Computed values

compound	symmetry	system	functional	remark	maximum zone-center phonon frequency (no LO-TO splitting) [cm^-1]	observed
polar orthorhombic HfO2	Pca2_1, no. 29	uniaxial strain ∥ [100]: +2.4%, transverse dimensions constant	PET-OMat-S (machine-learned potential)	without LO-TO splitting	712	unstrained HfO2 (monoclinic, P21/c): highest zone-centre phonon = 774 cm⁻¹ (highest Raman-active mode, Raman spectroscopy)